Simulation summary

Task: estimate the r2SCAN+U result for Cs2RbV3F12 in P-1 (T = 300 K).
Answer: median speed (heat carriers along the best direction) 1.5 km/s and median lifetime (heat carriers along the best direction) 0.62 ps

Q: What does r2SCAN + SOC give for electrons in Ca4Al6O12S in I-43m?
A: The highest power factor over relaxation time (300 K) is 2.8 ×10¹⁰ W/(m K² s), the highest power factor over relaxation time (600 K) is 7.7 ×10¹⁰ W/(m K² s) and the highest power factor over relaxation time (900 K) is 14 ×10¹⁰ W/(m K² s).